First-principles data

Compound, Space group, Case, Method, Remark, Result, experiment
LaSn2Ge2, P-3m1, -, BEEF-vdW, -, calculated E_gap 0.0 eV, -
ZrS3, P21/m, "+2.25% uniaxial strain along [100], other dimensions held", rev-vdW-DF2, -, calculated minimum vertical band gap 1.162 eV, "unstrained ZrS3 (ZrSe3 type, P21/m): smallest direct gap 2.57 eV (single crystal, E perpendicular to b, optical absorption)"
Zn4SSe2Te, Pmm2, +3.6% shear strain between [100] and [010], GLLB-SC, -, calculated minimum vertical band gap 1.785 eV, -
Hf2TiCoV4Ge4, Amm2, at 5 GPa, DFT (r2SCAN), -, density of states within about 0.4 eV of the Fermi energy 0.657 states/eV per atom, -
yttrium indium sulfide YInS2, R-3m, on the lattice of YInSe2, DFT-PBEsol, -, calculated E_gap 1.0 eV, -
palladium indium antimonide Pd9InSb2, P-3m1, on the lattice of Ni9InSb2, hybrid DFT (HSE06), -, calculated E_gap 0.0 eV, -
Cs2KRbAg2Sb2, Pm, -, DFT-PBEsol, -, G_VRH 6.55 GPa; Hill-averaged Young's modulus 17.36 GPa; maximum zone-centre vibrational frequency of the computational cell 193.4 cm⁻¹; energy relative to the composition-weighted average of CsRbAgSb and CsKAgSb in their Ama2 forms -0.236 meV atom⁻¹; Poisson's ratio (Hill) 0.326; longitudinal wave speed cL in a polycrystal 2.329 km/s, -
sodium tantalum selenide NaTaSe2, P-6m2, -, PBE0-1/3, -, calculated minimum vertical band gap 2.563 eV, -
bismuth oxide BiO2, C2/c, +3% uniaxial strain along [001], DFT-PBEsol, -, lowest ω_opt(Γ) (< 0 if imaginary) 54.21 cm⁻¹; ε∞ (isotropic average) 7.268; n∞ (orientational average) 2.696, -
ZrSnTe, P4/nmm, -, DFT (r2SCAN), doubtful, density of states within about 0.2 eV of the Fermi energy 0.185 states/eV per atom, -
chalcopyrite ZnGeAs2, I-42d, at 2 GPa, HISS+SOC, -, calculated minimum vertical band gap 1.612 eV, "ZnGeAs2 (chalcopyrite, I-42d) at ambient pressure: band gap 1.15 eV (300 K)"
scandium sulfide Sc3S2, R-3m, +6.75% shear strain between [11-20] and [0001], PET-OMat-S (machine-learned potential), without LO-TO splitting, maximum zone-center phonon frequency (no LO-TO splitting) 352 cm⁻¹, -